Computed values

Task: estimate the DFT (PBEsol) result for a thin (001)-oriented layer of MgLa3Al (film thickness ca. 11 Å, Miller indices {110} in the underlying tetragonal lattice, Sm substitution at the outermost La positions).
Answer: WF 3.2 eV

Q: What does HSE06 hybrid DFT give for Ti2CO(110) [I4_1/amd] (6.0 Å slab)?
A: The DOS near EF (about ±0.2 eV) is 0.371 states/eV per atom.